DFT results

Calculations on atomic fluorine adsorbed on molybdenum (321) with rev-vdW-DF2 yield a nearest surface Mo distance from adsorbate F of 2.10 Å.